| crystal | case | method | remark | s-projected atomic spin population (PAW sphere) [electrons] | p-electron spin moment of the atom within its PAW sphere [electrons] | n_d↑ − n_d↓ in the atom's PAW sphere [electrons] |
|---|---|---|---|---|---|---|
| amorphous InGaZnO₄ with a low mass density of 4.75 g cm⁻³ | Zn atom (neighbours O at 1.93, 1.93 and 2.00 Å; H at 1.75 Å; nearest metal Ga at 2.85 Å; 1.75 Å from the defect) at an O vacancy holding one H (charge 0; as H on metal; the missing O was bonded to 3 In; nearest metals In at 1.8 Å, In at 2.0 Å, In at 2.2 Å, Zn at 3.1 Å and Zn at 3.3 Å) | r2SCAN | a learned potential made the glass; it may ionize in a larger cell; this form is never the stable one in HSE06 | 0.013 | 0.020 | 0.008 |